Simulation summary

LaMnPb2 (I4/mmm) | PET-OMat-S (machine-learned potential) (remark: not the ground state) | formation energy -0.20 eV/atom